Within HSE, the Pd₆AlSn₂(10-10) surface (space group P-62m) (t_film = 12.1 Å) is found to have a vacuum work function of 4.62 eV.

Co₈C₃N (space group C2/m) was studied in PET-OMat-S (machine-learned potential), where its volume per atom equals 9.1 Å^3/atom.